DFT results

D023 HfAl3 (space group I4/mmm) | PBEsol+SOC | ħΩ_p 4.5 eV | Fermi velocity v<sub>F</sub> (rms) 0.67 ×10⁶ m/s | electron–phonon coupling-weighted log-average phonon energy ħω_log 22 meV | Allen–Dynes root-mean-square phonon frequency ω<sub>2</sub> 27 meV | λ⟨(ħω)²⟩ 160 meV² | phonon energy at 50% of the integrated e-ph coupling strength λ 24 meV
L12 Pt3Zn (space group Pm-3m) | PBEsol+SOC | ħΩ_p 5.2 eV | Fermi velocity v<sub>F</sub> (rms) 0.35 ×10⁶ m/s | electron–phonon coupling-weighted log-average phonon energy ħω_log 12 meV | Allen–Dynes root-mean-square phonon frequency ω<sub>2</sub> 14 meV | λ⟨(ħω)²⟩ 110 meV² | phonon energy at 50% of the integrated e-ph coupling strength λ 13 meV